Calculated properties

Compound	Case	Functional	Remark	Isotropic part of the 29Si hyperfine tensor at the atom with the largest spin, charge state 0 [MHz]
interstitial H near the interface of SiO2 on relaxed Si0.25Ge0.75(001)	0.4-Å depth in Si0.25Ge0.75 relative to interface 1, 2 Si first neighbours at q = +1 versus 1 at q = -1	HSE06	one site in one model; this method missed its lab check	-342.2